Computed values

When V_Te⁰ (site 1 of 3) in ordered MoS₁.₂₅Te₀.₇₅ (space group #156) (36-atom cell, from the pure elements) is calculated with PBE+D3(BJ), the defect formation energy is 1.95 eV. When Oᵢ⁰ in C (space group #69) (48-atom cell, from the pure elements) is calculated with vdW-DF2 (remark: doubtful: it includes the strain energy of another functional's geometry), the defect formation energy is 2.13 eV. We ran MACE-MPA-0 (machine-learned potential) on a neutral Mg vacancy (site 1 of 3) in Mg2ZnO3 (space group C2/m) (36-atom cell, from the pure elements) and found that its defect formation energy is 5.60 eV. When V_Y⁰ in C1 I1 Y1 (space group #12) (24-atom cell, from the pure elements) is calculated with optB88-vdW (remark: doubtful: it includes the strain energy of another functional's geometry), the defect formation energy is 4.11 eV. When a neutral Nb vacancy (next to 6 Se) in NbSSe (space group P-6m2) (24-atom cell, from the pure elements) is calculated with MACE-MPA-0 (machine-learned potential) (remark: doubtful: it includes the strain energy of another functional's geometry), the defect formation energy is 4.38 eV. We ran PBE on Cᵢ⁰ in C4 Nb3 Zr1 (space group #166) (32-atom cell, from the pure elements) and found that its defect formation energy is 4.21 eV. We ran rev-vdW-DF2 on a neutral Te vacancy (site 7 of 9) in a sheet of Bi5SbTe9 (30-atom cell, from the pure elements) (remark: doubtful: it includes the strain energy of another functional's geometry) and found that its defect formation energy is 1.35 eV. When V_Mg⁰ (site 2 of 2) in Ge1 Mg2 O6 Ti1 (space group #146) (40-atom cell, from the pure elements) is calculated with PBE, the defect formation energy is 8.52 eV. We ran PBE+D3(BJ) on V_Pt⁰ in Pt1 Se4 Ti1 (space group #164) (24-atom cell, from the pure elements) and found that its defect formation energy is 3.12 eV. When V_Ge⁰ (site 3 of 3) in Ge3 Se1 Sn1 Te3 (space group #1) (under -1% of biaxial strain in the (001) plane (on the ordered crystal's own axes), 32-atom cell, from the pure elements) is calculated with PBE (remark: doubtful), the defect formation energy is 0.23 eV. We ran PBE on a neutral W vacancy (site 3 of 3) in NbW3S4Se4 (space group P3m1) (36-atom cell, from the pure elements) (remark: doubtful: it includes the strain energy of another functional's geometry) and found that its defect formation energy is 5.03 eV. We ran PET-MAD-S 1.6 (machine-learned potential) on V_Pd⁰ (next to 2 Pd, 2 Pt and 6 Si) in Ni1 Pd2 Pt1 Si4 (space group #6) (32-atom cell, from the pure elements) and found that its defect formation energy is 2.12 eV. We ran LAK on V_Zn⁰ in ordered Mg₀.₅Zn₀.₅O (space group #123) (32-atom cell, from the pure elements) (remark: doubtful: it includes the strain energy of another functional's geometry) and found that its defect formation energy is 4.25 eV. When V_Sb⁰ (next to 5 S and 1 Te) in a sheet of ordered Sb₂S₁.₅Te₁.₅ (20-atom cell, from the pure elements) is calculated with RPBE (remark: doubtful: it includes the strain energy of another functional's geometry), the defect formation energy is 1.04 eV. We ran PET-OMat-S (machine-learned potential) on a neutral Ge-on-Si antisite (next to 1 Ge and 3 Si) in SiGe (space group P3m1) (24-atom cell, Ge-rich) and found that its defect formation energy is 0.02 eV. When a neutral Al interstitial in GaAl5P6 (space group Pm) (24-atom cell, from the pure elements) is calculated with PBE+D3(BJ) (remark: doubtful: it includes the strain energy of another functional's geometry), the defect formation energy is 3.24 eV.